r2SCAN+SOC run on MoRhP in Pnma, neutral P-on-Rh antisite, 24-atom cell finished: density of electronic states g(E) within roughly 0.4 eV on either side of the Fermi level = 0.542 states/eV per atom
r2SCAN run on (010) PtNi₃Si₄ surface in P2₁/m, 5.1 Å film finished: WF = 4.68 eV